compound & case & theory & remark & quadrupole coupling C_Q of ¹⁷O [MHz] \\
\hline
amorphous InGaZnO4 quenched at 3 K/ps & O atom (bonded to 1 In, 1 Ga and 1 Zn; 3.18 Å from the defect) at an O vacancy holding two H (charge +2; as one H on metal and a hydroxyl; the missing O was bonded to 3 In and 1 Zn; nearest metals In at 2.1 Å, In at 2.1 Å, In at 2.6 Å, Zn at 2.7 Å and Ga at 3.2 Å) & LAK on r2SCAN geometries & such values missed their lab check; a learned potential made the glass & 4.01 \\